Simulation summary

At the HSE03 level, SnGe2SiO8 (P-1) (remark: doubtful: it includes the strain energy of another functional's geometry) shows an energy of mixing ΔE_mix (reference states: Ge3SiO8 and Sn3SiO8, both in space group C2/m) of 30.05 meV atom⁻¹.